fluorinated monoclinic HfO2(001), with 7.6 bridging F per nm², recoil ejection of O from the surface, O bonded to 2 Hf atoms of the slab and 0.21 Å lower than the highest atom, initial velocity along the outward normal, 1.06 nm² supercell, T = 0 K / r2SCAN+rVV10 on r2SCAN geometries (remark: not checked against measurements) / frozen-atom removal energy (to take neutral O far away with every atom frozen) 9.86 eV
α-cristobalite SiO2(101) with 4.9 OCH3 per nm², recoil ejection of O(CH3) from the surface, outward momentum normal to the surface imparted to the entire O(CH3) moiety, attached via 1 O–Si bond with its O lying 1.83 Å beneath the topmost atom, 1.63 nm² simulation cell, 0 K / r2SCAN+rVV10 on r2SCAN geometries (remark: not checked against measurements) / frozen-atom removal energy (to take neutral O(CH3) far away with every atom frozen) 5.58 eV
F-substituted H:Si(100)-(2×1) (5.1 F/nm² replacing H, originally one H per dimer atom), recoil ejection of F from the surface, momentum imparted along the outward normal to the topmost atom, F, held to the surface by 1 F-Si bond, 1.18 nm² surface cell at 0 K / HSE06 on r2SCAN geometries (remark: the same calculation in r2SCAN missed its lab check on differences between elements' cohesive energies) / frozen-atom removal energy (to take neutral F far away with every atom frozen) 5.64 eV
slab of Si0.5Ge0.5(100)-(2×1) with each dimer atom capped by a single H and HCl subsequently added at an areal density of 1.6 nm⁻², recoil ejection of Cl from the surface, momentum imparted along the outward normal to the topmost atom, Cl, held to the surface by 1 Cl-Si bond, 1.22 nm² surface cell at 0 K / RPBE on r2SCAN geometries (remark: not checked against measurements) / frozen-atom removal energy (to take neutral Cl far away with every atom frozen) 3.87 eV